r2SCAN on r2SCAN+rVV10 geometries gives intact adsorbed RuO4 on fluorinated (-111) facet of m-HfO2 (θ_F = 18.3 nm⁻²) (adsorbed at an areal density of 0.76/nm²) (remark: the surface is metastable, as it has a lower form; a bond of the surface opens) a change in vacuum level on adsorption (after minus before) of -0.46 eV.
HSE06 on r2SCAN geometries gives an O atom (bonded to 1 In and 3 Zn at 1.95 to 2.19 Å) in amorphous In-Ga-Zn oxide (In:Ga:Zn = 4:2:3) (defect-free, quenched sample 6) (remark: such values missed their lab check; a learned potential made the glass) an oxygen-17 quadrupolar coupling C_Q of -1.18 MHz.
rev-vdW-DF2 predicts that MgCp2 adsorbed on bare Pt(111) (coverage 0.94 × 10¹⁴ cm⁻², molecular state) (remark: partly dissociated, with a bond stretched by over 18%) has a min. d(Mg–Pt), adsorbate Mg to surface Pt of 2.64 Å.
PBEsol + Boltzmann transport with a constant mean free path predicts that LaNiBN (P4/nmm) (r2SCAN-optimized geometry) (remark: the same calculation in r2SCAN missed its lab check) has a weak-field ordinary Hall coefficient at 295 K with the magnetic field along the a axis of -3.20 ×10⁻¹⁰ m³/C, a weak-field ordinary Hall constant at 295 K for a c-axis field (positive if hole-like) of -0.131 ×10⁻¹⁰ m³/C and an ordinary Hall coefficient R0 in the weak-field limit at 295 K, averaged over directions (negative for electron-like carriers) of -2.17 ×10⁻¹⁰ m³/C.
LAK gives O interstitial in a stack of monoclinic HfO2(010) between two TiN(001) electrodes with 7.5 more O per nm² (in the outermost electrode plane at interface 1, 9.4×10¹³ cm⁻²) (remark: one site in one model; the defect moves or rebonds away from this site) a net atomic charge of O from Bader analysis of -1.31 e.
rev-vdW-DF2//r2SCAN+rVV10 gives the reaction 1/2 Br2(g) → Br(surface) on clean Cu(100) surface after uptake of 11.8 Br atoms/nm² (surface unit cell of 1.01 nm²) (remark: r2SCAN+rVV10 missed its lab check; a rebuilt layer, which a real surface needn't reach) a mean reaction energy between zero coverage and this coverage of -1.36 eV and an average ΔE of reaction over the coverage range from 7.9 per nm² to the present coverage of -0.41 eV.
r²SCAN predicts that the Ir adatom on fcc Ir(100) (bulk-truncated surface) (remark: this method missed its lab check; uses lower magnetic states in which it wasn't relaxed) has a migration energy of 0.48 eV and an activation energy of diffusion, formation plus migration of 1.24 eV.
DFT-LDA gives wurtzite GaN doped with 50% Y on the cation sites (zero stress, single Ga24Y24N48 SQS, homogeneous polarization switching via the nonpolar h-BN-like phase) a spontaneous polarization Ps (half the switched charge along c) of 83.9 μC/cm².